DFT results

Within PBE, a neutral missing Sc atom (v_Sc) (site 2 of 2) in orthorhombic LaSc3N4 (Cmmm, orthorhombic) (32-atom cell) (remark: doubtful: the moment doesn't fit the electron count, so bands are partly filled on this k-mesh) is found to have a net spin moment of the cell of 0.540 μB and a largest spin moment on one atom of 0.101 μB.

A neutral missing N atom (v_N) in cubic Ge3N4 (I-43d, cubic) (28-atom cell) was studied in PBEsol, where its net spin moment of the cell equals 0.925 μB and its largest spin moment on one atom equals 0.106 μB.